- VTiHf₂O₈ in Pmmm, neutral antisite titanium on the hafnium sublattice (Ti_Hf) (site 2 of 2), 36 atoms per supercell: vdW-DF2 net spin magnetic moment per cell 3 Bohr magnetons, maximum local spin moment 1.038 Bohr magnetons
- ordered In₀.₅Al₀.₅Se in C2/c, (001) facet, 9.8 Å thick: TASK VBM depth below vacuum 5.2 eV